Relaxed structures from a DFT study of CoFe (Pm-3m); in shear on (110) along [001]

They can include metastable forms, forms that only their symmetry keeps from distorting, and reference structures, such as a clean host or a free molecule. Many lattices were held, and may come from another functional.

The crystal (CoFe, net moment 4.5 μB), relaxed in PBEsol with the lattice free:
{"group": "Pm-3m", "cell": {"a": 2.802}, "sites": [["Co", "1a", 0, 0, 0], ["Fe", "1b", 0.5, 0.5, 0.5]]}

The crystal (CoFe, net moment 4.5 μB), relaxed in PBEsol with its shear strain held at 1.4% and its other strains free:
{"group": "C2/m", "cell": {"a": 3.964, "b": 3.962, "c": 2.801, "beta": 90.8}, "sites": [["Co", "2a", 0, 0, 0], ["Fe", "2d", 0, 0.5, 0.5]]}

The crystal (CoFe, net moment 4.5 μB), relaxed in PBEsol with its shear strain held at 3.5% and its other strains free:
{"group": "C2/m", "cell": {"a": 3.974, "b": 3.963, "c": 2.798, "beta": 92.0}, "sites": [["Co", "2a", 0, 0, 0], ["Fe", "2d", 0, 0.5, 0.5]]}

The crystal (CoFe, net moment 4.5 μB), relaxed in PBEsol with its shear strain held at 7% and its other strains free:
{"group": "C2/m", "cell": {"a": 4.008, "b": 3.966, "c": 2.785, "beta": 93.97}, "sites": [["Co", "2a", 0, 0, 0], ["Fe", "2d", 0, 0.5, 0.5]]}

The crystal (CoFe, net moment 4.5 μB), relaxed in PBEsol with its shear strain held at 10.5% and its other strains free:
{"group": "C2/m", "cell": {"a": 4.062, "b": 3.971, "c": 2.764, "beta": 95.88}, "sites": [["Co", "2a", 0, 0, 0], ["Fe", "2d", 0, 0.5, 0.5]]}

The crystal (CoFe, net moment 4.5 μB), relaxed in PBEsol with its shear strain held at 14% and its other strains free:
{"group": "C2/m", "cell": {"a": 4.129, "b": 3.979, "c": 2.739, "beta": 97.72}, "sites": [["Co", "2a", 0, 0, 0], ["Fe", "2d", 0, 0.5, 0.5]]}

The crystal (CoFe, net moment 4.5 μB), relaxed in PBEsol with its shear strain held at 17.5% and its other strains free:
{"group": "C2/m", "cell": {"a": 4.212, "b": 3.988, "c": 2.711, "beta": 99.48}, "sites": [["Co", "2a", 0, 0, 0], ["Fe", "2d", 0, 0.5, 0.5]]}

The crystal (CoFe, net moment 4.5 μB), relaxed in PBEsol with its shear strain held at 21% and its other strains free:
{"group": "C2/m", "cell": {"a": 4.297, "b": 3.998, "c": 2.685, "beta": 101.17}, "sites": [["Co", "2a", 0, 0, 0], ["Fe", "2d", 0, 0.5, 0.5]]}

The crystal (CoFe, net moment 4.5 μB), relaxed in PBEsol with its shear strain held at 28% and its other strains free:
{"group": "C2/m", "cell": {"a": 4.484, "b": 4.037, "c": 2.615, "beta": 104.33}, "sites": [["Co", "2a", 0, 0, 0], ["Fe", "2d", 0, 0.5, 0.5]]}

The crystal (CoFe, net moment 4.4 μB), relaxed in PBEsol with its shear strain held at 31.5% and its other strains free:
{"group": "C2/m", "cell": {"a": 4.575, "b": 4.064, "c": 2.576, "beta": 105.83}, "sites": [["Co", "2a", 0, 0, 0], ["Fe", "2d", 0, 0.5, 0.5]]}

The crystal (CoFe, net moment 4.5 μB), relaxed in PBEsol with its shear strain held at 24.5% and its other strains free:
{"group": "C2/m", "cell": {"a": 4.389, "b": 4.016, "c": 2.651, "beta": 102.78}, "sites": [["Co", "2a", 0, 0, 0], ["Fe", "2d", 0, 0.5, 0.5]]}

The crystal (CoFe, net moment 4.8 μB), relaxed in r2SCAN with the lattice free:
{"group": "Pm-3m", "cell": {"a": 2.836}, "sites": [["Co", "1a", 0, 0, 0], ["Fe", "1b", 0.5, 0.5, 0.5]]}

The crystal (CoFe, net moment 4.8 μB), relaxed in r2SCAN with its shear strain held at 1.4% and its other strains free:
{"group": "C2/m", "cell": {"a": 4.012, "b": 4.01, "c": 2.835, "beta": 90.8}, "sites": [["Co", "2a", 0, 0, 0], ["Fe", "2d", 0, 0.5, 0.5]]}

The crystal (CoFe, net moment 4.8 μB), relaxed in r2SCAN with its shear strain held at 3.5% and its other strains free:
{"group": "C2/m", "cell": {"a": 4.02, "b": 4.009, "c": 2.833, "beta": 92.0}, "sites": [["Co", "2a", 0, 0, 0], ["Fe", "2d", 0, 0.5, 0.5]]}

The crystal (CoFe, net moment 4.8 μB), relaxed in r2SCAN with its shear strain held at 7% and its other strains free:
{"group": "C2/m", "cell": {"a": 4.051, "b": 4.006, "c": 2.827, "beta": 93.97}, "sites": [["Co", "2a", 0, 0, 0], ["Fe", "2d", 0, 0.5, 0.5]]}

The crystal (CoFe, net moment 4.8 μB), relaxed in r2SCAN with its shear strain held at 10.5% and its other strains free:
{"group": "C2/m", "cell": {"a": 4.099, "b": 4.002, "c": 2.816, "beta": 95.9}, "sites": [["Co", "2a", 0, 0, 0], ["Fe", "2d", 0, 0.5, 0.5]]}

The crystal (CoFe, net moment 4.8 μB), relaxed in r2SCAN with its shear strain held at 14% and its other strains free:
{"group": "C2/m", "cell": {"a": 4.162, "b": 4.0, "c": 2.801, "beta": 97.75}, "sites": [["Co", "2a", 0, 0, 0], ["Fe", "2d", 0, 0.5, 0.5]]}

The crystal (CoFe, net moment 4.8 μB), relaxed in r2SCAN with its shear strain held at 17.5% and its other strains free:
{"group": "C2/m", "cell": {"a": 4.239, "b": 4.005, "c": 2.777, "beta": 99.53}, "sites": [["Co", "2a", 0, 0, 0], ["Fe", "2d", 0, 0.5, 0.5]]}

The crystal (CoFe, net moment 4.8 μB), relaxed in r2SCAN with its shear strain held at 21% and its other strains free:
{"group": "C2/m", "cell": {"a": 4.326, "b": 4.011, "c": 2.753, "beta": 101.23}, "sites": [["Co", "2a", 0, 0, 0], ["Fe", "2d", 0, 0.5, 0.5]]}

The crystal (CoFe, net moment 4.8 μB), relaxed in r2SCAN with its shear strain held at 28% and its other strains free:
{"group": "C2/m", "cell": {"a": 4.515, "b": 4.039, "c": 2.691, "beta": 104.4}, "sites": [["Co", "2a", 0, 0, 0], ["Fe", "2d", 0, 0.5, 0.5]]}

The crystal (CoFe, net moment 4.8 μB), relaxed in r2SCAN with its shear strain held at 31.5% and its other strains free:
{"group": "C2/m", "cell": {"a": 4.616, "b": 4.059, "c": 2.662, "beta": 105.88}, "sites": [["Co", "2a", 0, 0, 0], ["Fe", "2d", 0, 0.5, 0.5]]}

The crystal (CoFe, net moment 4.8 μB), relaxed in r2SCAN with its shear strain held at 24.5% and its other strains free:
{"group": "C2/m", "cell": {"a": 4.416, "b": 4.02, "c": 2.727, "beta": 102.85}, "sites": [["Co", "2a", 0, 0, 0], ["Fe", "2d", 0, 0.5, 0.5]]}

The crystal (CoFe, net moment 4.6 μB), relaxed in RPBE with the lattice free:
{"group": "Pm-3m", "cell": {"a": 2.874}, "sites": [["Co", "1a", 0, 0, 0], ["Fe", "1b", 0.5, 0.5, 0.5]]}

The crystal (CoFe, net moment 4.6 μB), relaxed in RPBE with its shear strain held at 1.4% and its other strains free:
{"group": "C2/m", "cell": {"a": 4.066, "b": 4.065, "c": 2.874, "beta": 90.8}, "sites": [["Co", "2a", 0, 0, 0], ["Fe", "2d", 0, 0.5, 0.5]]}

The crystal (CoFe, net moment 4.6 μB), relaxed in RPBE with its shear strain held at 3.5% and its other strains free:
{"group": "C2/m", "cell": {"a": 4.076, "b": 4.065, "c": 2.87, "beta": 92.0}, "sites": [["Co", "2a", 0, 0, 0], ["Fe", "2d", 0, 0.5, 0.5]]}

The crystal (CoFe, net moment 4.6 μB), relaxed in RPBE with its shear strain held at 7% and its other strains free:
{"group": "C2/m", "cell": {"a": 4.111, "b": 4.066, "c": 2.857, "beta": 93.97}, "sites": [["Co", "2a", 0, 0, 0], ["Fe", "2d", 0, 0.5, 0.5]]}

The crystal (CoFe, net moment 4.6 μB), relaxed in RPBE with its shear strain held at 10.5% and its other strains free:
{"group": "C2/m", "cell": {"a": 4.164, "b": 4.068, "c": 2.841, "beta": 95.88}, "sites": [["Co", "2a", 0, 0, 0], ["Fe", "2d", 0, 0.5, 0.5]]}

The crystal (CoFe, net moment 4.6 μB), relaxed in RPBE with its shear strain held at 14% and its other strains free:
{"group": "C2/m", "cell": {"a": 4.232, "b": 4.071, "c": 2.821, "beta": 97.73}, "sites": [["Co", "2a", 0, 0, 0], ["Fe", "2d", 0, 0.5, 0.5]]}

The crystal (CoFe, net moment 4.6 μB), relaxed in RPBE with its shear strain held at 17.5% and its other strains free:
{"group": "C2/m", "cell": {"a": 4.313, "b": 4.078, "c": 2.795, "beta": 99.49}, "sites": [["Co", "2a", 0, 0, 0], ["Fe", "2d", 0, 0.5, 0.5]]}

The crystal (CoFe, net moment 4.6 μB), relaxed in RPBE with its shear strain held at 21% and its other strains free:
{"group": "C2/m", "cell": {"a": 4.403, "b": 4.088, "c": 2.766, "beta": 101.18}, "sites": [["Co", "2a", 0, 0, 0], ["Fe", "2d", 0, 0.5, 0.5]]}

The crystal (CoFe, net moment 4.6 μB), relaxed in RPBE with its shear strain held at 28% and its other strains free:
{"group": "C2/m", "cell": {"a": 4.596, "b": 4.116, "c": 2.709, "beta": 104.34}, "sites": [["Co", "2a", 0, 0, 0], ["Fe", "2d", 0, 0.5, 0.5]]}

The crystal (CoFe, net moment 4.6 μB), relaxed in RPBE with its shear strain held at 31.5% and its other strains free:
{"group": "C2/m", "cell": {"a": 4.697, "b": 4.135, "c": 2.679, "beta": 105.82}, "sites": [["Co", "2a", 0, 0, 0], ["Fe", "2d", 0, 0.5, 0.5]]}

The crystal (CoFe, net moment 4.6 μB), relaxed in RPBE with its shear strain held at 24.5% and its other strains free:
{"group": "C2/m", "cell": {"a": 4.497, "b": 4.099, "c": 2.74, "beta": 102.8}, "sites": [["Co", "2a", 0, 0, 0], ["Fe", "2d", 0, 0.5, 0.5]]}
